Crystal & Space group & System & Functional & Remark & Result \\
\hline
an O vacancy near the interface of amorphous Al2O3 on amorphous SiO2 & - & 6.1 Å into the amorphous SiO2 from interface 1, total charge 0, reaction: among the atoms of Si-Si + HF, a step that breaks F-H and forms Si-H and Si-F & RPBE & one path at one site in one model; a more direct path may be much lower; may include a change elsewhere in the stack; not checked against measurements & TS energy referenced to the separated reactants, neutral site and gas-phase HF 0.41 eV \\
Si2H6 on (010)-oriented NiSi with a mixed Ni/Si terminating layer (crystal axes chosen so that b < a < c) & - & - & r²SCAN+rVV10//rev-vdW-DF2 & the same calculation in rev-vdW-DF2 missed its lab check; an adsorbate has partly split & Ead (negative = bound) -1.78 eV; E_f (vs. SiH4(g), H2(g)) -1.66 eV \\
AlCl3* → AlCl2* + Cl* on Br-precovered Al/Sc-terminated Al3Sc(111) (7.7 Br/nm²) & - & 1.16 nm² surface supercell & rev-vdW-DF2 & the saddle has no imaginary mode on a rigid slab & TS Al···Cl distance (bond cleavage) 2.79 angstrom; q_Bader(ads) at the TS -0.62 e; ΔE_ZPE‡ for the forward reaction -0.01 eV \\
non-crystalline In-Ga oxide of metal composition In:Ga = 3:1 & - & In atom (bonded to 6 O; 2.66 Å from the defect) at an O vacancy (charge 0; the missing O was bonded to 2 In and 2 Ga; nearest metals Ga at 1.5 Å, Ga at 1.7 Å, In at 2.5 Å, In at 2.7 Å and In at 3.6 Å) & HSE06 on r²SCAN geometries & such values missed their lab check, which had only other elements; a learned potential made the glass & quadrupole coupling constant C_Q of ¹¹⁵In 264 MHz \\
Al7ScN8 & Cm & Pb-for-Al substitution, ordered-alloy cell, site 2a, N coordination number 4, mean interatomic distance to these N atoms 1.91 Å & r²SCAN with HSE06 band edges & spin-orbit coupling matters here, and is left out; a charge may not be stable; the host's gap may be too narrow; this method missed its lab check & (-1/-2) level relative to the valence band maximum 5.23 eV; (-1/-2) level's depth below the conduction band minimum 0.11 eV \\
Nb at the Ru(0001)/TiN(111) coincidence interface with Ti-terminated TiN & - & 1 solute per 1.01 nm², 16:13 surface unit cell match, twist angle 13.9°, TiN strain 0.3% and 0.3% & r2SCAN & not checked against measurements; an idealized interface, with no sites tried inside the TiN; the conductor would break within itself first & ΔE_seg (free surface) for a solute moving from a bulk Ru substitutional site onto the TiN fracture surface, negative if bound 1.90 eV \\
amorphous Ga-Zn oxide (Ga:Zn = 1:2) & - & Zn atom (bonded to 4 O; 3.49 Å from the defect) at an O vacancy (charge 0; the missing O was bonded to 1 Ga and 3 Zn; nearest metals Zn at 1.6 Å, Zn at 1.7 Å, Ga at 1.8 Å, Zn at 2.3 Å and Zn at 3.5 Å) & r2SCAN & not checked against measurements; a learned potential made the glass; with the core hole its sign may differ & initial-state Zn 1s binding energy relative to the average for zinc in the defect-free film -0.18 eV; initial-state Zn 1s core-level binding energy shift relative to the same atom in the defect-free structure 0.01 eV \\
aqueous cleavage of the Si-Si bond of SiF-Si at a corner of a ten-atom cage cut from silicon and capped with H, as on a (111) face (a cluster model of silicon) by water (helped by NH3) & - & extra explicit waters: 3, etchant: 1 M, mechanism: associative & PBE0-D3(BJ)/SMD//B3LYP-D4 & this method missed its lab check; no saddle was found, so a constrained structure stands in for it & Gibbs energy change from the separated reactants to transition state 2 (Si–Si bond scission) at 25 °C 46.8 kJ mol⁻¹ \\
InSb (F-43m) with Te on 3.12% of the Sb sites (4.5×10²⁰ cm⁻³) & - & periodic array of neutral dopants, at the undoped r2SCAN+rVV10 lattice, no spin-orbit coupling & LAK on r²SCAN geometries & not checked against measurements & folding-corrected band slope dE/dk at the Fermi surface relative to the undoped band's 0.98; unfolded spectral weight at the Fermi level 97 %; Te contribution to the band at the Fermi level 2.7 %; fraction of the band on the replaced host atom prior to doping, at the Fermi surface 1.5 % \\
gaseous Zn(SiMe3) & - & name: (trimethylsilyl)zinc & binary-encounter-Bethe (BEB) theory on Hartree-Fock orbitals with an ωB97M-V threshold & this method missed its lab check & peak electron-impact total ionization cross section (TICS) 16.0 Å² \\
β-Si3N4(0001) with 6.0 NH2 and 6.0 NH per nm² & - & band of the bend of NH bonded to two Si (2 modes per cell) at the reacting site before the step N-H* + SiCl4 → N-SiCl3* + HCl, 1.5 nm² cell & r²SCAN+rVV10 & not checked against measurements & surface-normal component of the infrared intensity per cell 20 km/mol \\
wurtzite gallium nitride & - & Sn–B complex (Sn_Ga–B_Ga), charge +1, C1 symmetry, local vibrational mode: the 3rd highest of 7 & r2SCAN & may lie within the host's longitudinal optical band & ¹¹B→¹⁰B isotope shift of the harmonic frequency for the defect's B atom 11.4 cm^-1 \\
diamond (carbon) & - & O substitutional, q = -1, point group Cs, approximately C_2v & HSE06 at r²SCAN's lattice & - & average distance between the defect O atom and 2 neighboring C atoms 1.390 angstrom \\
cubic SrTiO3 (Pm-3m) with La at 6.25% of the Sr positions and a dopant density of 1.0 × 10²¹ /cm³ & - & without spin-orbit coupling, periodic arrangement of neutral dopant atoms, undoped bulk r2SCAN cell dimensions & HSE06 on r²SCAN geometries & not checked against measurements; forms that distort the whole host were lower & EF − EC (rigid-band approximation, undoped host at the same electron concentration) 0.167 eV; Fermi-level density of states N(EF) for the same number of electrons in rigid host bands 1.1e+22 per eV per cm³ \\
zinc-blende silicon carbide & - & vanadium-for-Si substitution, 3C polytype, charge 0, spin 1/2, about D2d symmetry, nucleus: Si with 4 C at 1.88 to 1.89 Å, 3.09 Å from the atom with the most spin, mean of 4 alike & r²SCAN on HSE06 geometries & - & ∫(ρ↑ − ρ↓) dV over the atom's Voronoi cell 0.000 electrons \\
gaseous TeCl(NEt2) & - & name: chloro(diethylamido)tellurium & ωB97M-V without VV10//ωB97X-D3(BJ) & not checked against measurements & orientationally averaged static electronic polarizability 16.8 Å^3 \\
gas-phase abstraction NbH3Cp2 + NH2 → NbH2Cp2 + NH3 & - & - & ωB97X-D3(BJ) & - & entropy of reaction at 298 K and 1 bar 6.9 J/(mol K); zero-point energy correction to the reaction enthalpy 14.0 kJ mol⁻¹ \\
h-BN monolayer, free-standing, with a 21.8° tilt grain boundary of 5- and 7-membered rings with like-atom N-N bonds, and one Sc atom & - & - & r²SCAN+rVV10 & not checked against measurements; a trap on the path costs more to leave; from below, a trap on the path costs more to leave; the highest hop lies on one face, not in the crossing & crossing barrier from the upper face to the lower face, with the landed adatom as initial state 0.54 eV; crossing barrier from the lower face to the upper face, with the landed adatom as initial state 0.65 eV \\
hydroxylated monoclinic HfO2(-111) with 2.3 terminal and 2.3 bridging OH/nm² & - & reaction O-H* + VO(OiPr)3 → O-VO(OiPr)2* + iPrOH (first ligand exchange), surface cell area 1.31 nm² & HSE06-D3(BJ)//r²SCAN+rVV10 & r2SCAN+rVV10 missed its lab check on barriers & activation energy with respect to the adsorbed reactant 0.52 eV; TS energy vs. separated reactants -2.26 eV \\
rhodium silicide & Pnma & vacancy-mediated Ir diffusion, Ir on an Si site next to an Si vacancy, the lowest-energy complex having Ir shifted to Rh's site, axis order b < a < c & r2SCAN & - & iridium Bader net charge in the minimum-energy state -1.23 e; local magnetic moment on Ir in the most stable configuration 0 μB; relaxation volume Ω_rel of the lowest-energy state -0.6 Å^3; shortest Ir–Si interatomic distance in the most stable configuration 2.32 angstrom; shortest Ir–Rh interatomic distance in the most stable configuration 2.49 angstrom \\
TiO2(101) (anatase, clean surface) & - & ordered monolayer of the phosphonic acid C6H6F9O3P (R-PO(OH)2 → RPO3H* + H*, R = 1H,1H,2H,2H-perfluorohexyl, H* on a surface anion) & r²SCAN+rVV10 on rev-vdW-DF2 geometries & this kind of calculation missed its lab check & surface density that minimises the energy per adsorbed molecule (2.07, 2.58 and 3.45 compared) 2.58 molecules/nm² \\
HfSiO4 & I41/amd & K on Si's site & r²SCAN with HSE06 band edges & the host's gap may be too narrow; the carriers probably lie mostly on the host's atoms & (+3/+2) level relative to the valence band maximum 0.66 eV; (+3/+2) level's depth below the conduction band minimum 6.58 eV; (+2/+1) level relative to the valence band maximum 1.32 eV; (+2/+1) level's depth below the conduction band minimum 5.92 eV \\
amorphous In-Ga oxide (In:Ga = 1:5) & - & Ga atom (bonded to 5 O; 3.88 Å from the defect) (the higher in coupling of 2 such) at an O vacancy (charge 0; the missing O was bonded to 3 Ga; nearest metals Ga at 1.4 Å, Ga at 1.6 Å, Ga at 2.8 Å, Ga at 3.2 Å and Ga at 3.4 Å) & HSE06 on r²SCAN geometries & such values missed their lab check; a learned potential made the glass & C_Q(⁷¹Ga) 15.7 MHz \\
bare Ti(0001) & - & ordered monolayer of the thiol C18H38S (R-SH → RS* + ½ H2, R = octadecyl), 4.49 molecules per nm², 1 per cell & rev-vdW-DF2 & this kind of calculation missed its lab check; r2SCAN+rVV10's magnetism here may be an artefact; such changes were mostly too negative; without spin, though the layer may be magnetic & coating-induced work function change -1.93 eV \\
MgO & Fm-3m & N on O's site next to Na on Mg's site, charge +1, spin 1/2, about Cs symmetry, nucleus: Mg with 5 O at 1.92 to 2.17 Å and 1 N at 1.96 Å, 1.96 Å from the atom with the most spin & r²SCAN on HSE06 geometries & this charge is never the stable one; the isotropic part lacks core polarization & ²⁵Mg Fermi contact term a_iso 2.57 MHz; axial component b of the ²⁵Mg hyperfine tensor (A∥ = A_iso + 2b) -0.26 MHz \\
aluminum substituting for zinc near the interface of amorphous Al2O3 on amorphous InGaZn4O7 & - & 0.0 Å from interface 2 in a-Al2O3, coordinated by 3 O & TASK & one site in one model; shallow levels aren't counted & stable defect charge from VBM to CBM of amorphous InGaZn4O7 1 e \\
baddeleyite (zirconia) & - & Ta-for-Zr substitution, total magnetic moment 0 μB for q = +1 and 1 μB for q = 0 & DD-r²SCAN & from an extrapolated curve; such barriers missed their lab check, and real ones can be far lower & classical electron trapping barrier from configuration-coordinate potential energy curves, defect charge +1 before capture 0.02 eV \\
adsorbate-free Si0.75Ge0.25(001)-2×1 & - & band of the rock of PH2 bonded to Si (one mode per cell) at the reacting site after the step PH3(g) → PH2* + H* (at the two atoms of one dimer (bare Si and bare Si)), 2.4 nm² supercell & r²SCAN+rVV10 & the product may have lower forms & ν̃_harm 692 cm^-1; ω_harm (D in place of H) 510 cm^-1 \\
pristine Ir(111) slab & - & band of the in-plane vibration of H bonded to three Ir (the lower in wavenumber of 2 such; one mode per cell) at the reacting site before the step SiH3* → SiH2* + H* (earlier: SiH4 dissociates at its bond to H), 1.0 nm² supercell & r²SCAN+rVV10 & not checked against measurements; one H had left the Si atom beforehand, which the equation doesn't show & surface-normal component of the infrared intensity per cell 0.1 km/mol \\
Hf segregant at the Ta-terminated Mo(110)/WC-type TaN(0001) coincidence interface & - & 1 solute per 1.05 nm², 15:14 surface unit cell match, twist angle 0.4°, TaN strain 1.4% and -0.7% & PBEsol & the same calculation in r2SCAN missed its lab check; an idealized interface, with no sites tried inside the TaN & Rice-Wang strengthening energy per solute atom (positive = strengthening, negative = embrittling), solute remaining on the Mo surface -0.83 eV \\
a-InGaZnO (In:Ga:Zn = 2:3:1) & - & In atom (bonded to 5 O at 2.04 to 2.38 Å), sample 5, generated by quenching, no defect introduced & LAK on r²SCAN geometries & such values missed their lab check, which had only other elements; a learned potential made the glass; the sign means little, as η is near 1 & quadrupole coupling constant C_Q of ¹¹⁵In -239 MHz \\
bare Co(0001) & - & F atom (bonded to C; one of 3 alike) of intact adsorbed CF3COOH, coverage 1.19 per nm² & r²SCAN+rVV10 & - & d_F-C 1.34 angstrom; vertical offset Δz from the highest non-H atom of the pre-adsorption surface 3.2 angstrom \\